Compound & Case & Theory & Remark & Energy relative to the bulk wurtzite (P63mc) phase and free H2O at 0 K [meV per cation] \\
\hline
freestanding (10-10)-oriented film of wurtzite AlN (P63mc, 6 cation layers thick) & 2×1 cell, with 1 H2O taken up on each face per 31 Å² cell & r²SCAN on r²SCAN+rVV10 geometries & not checked against measurements & 70.9 \\
a free-standing (11-20) film of 10 cation layers cut from wurtzite (P63mc) ZnO & with 3 H2O taken up on each face per 29 Å² cell & PBEsol on r²SCAN+rVV10 geometries & not checked against measurements & -119.7 \\
freestanding (10-10)-oriented film of wurtzite GaN (P63mc, 6 cation layers thick) & 2×1 cell, with 3 H2O taken up on each face per 33 Å² cell & r²SCAN+rVV10 & not checked against measurements & -151.1 \\